Simulation summary

r²SCAN gives Al$_{2}$Ga$_{3}$In$_{2}$P$_{7}$ in #160 an atomic volume of 21.8 Å^3/atom. PBEsol predicts that TaMoRuIr₅ in Pmm2 has an atomic volume of 14.4 Å^3/atom. PBEsol gives Pd$_{2}$La$_{3}$O$_{7}$ in #139 an atomic volume of 13.5 Å^3/atom. r²SCAN gives Sc3Ti5N8 in R-3m (-1% uniaxial strain along [1-100]) an atomic volume of 10.1 Å^3/atom.